DFT results

## monoclinic SnTeS4 [C2/m], nanosheet, number of layers: 2
DFT (LDA) results
directionally averaged hole effective mass (harmonic mean): 0.485 m_e

## rhombohedral CsLaTe2 [R3m]
SG4 results
directionally averaged hole effective mass (harmonic mean): 0.583 m_e